We ran r2SCAN+rVV10 on Pb₇GdTh₇CmCl₄₈ (space group P3) (remark: the magnetic order is undecided) and found that its largest atomic magnetic moment is 6.95 Bohr magnetons, its saturation magnetic polarisation J_s is 0.08 T and its magnetic energy difference ΔE = E_other − E_FM (lowest-energy other order) is 0.0 meV per magnetic atom.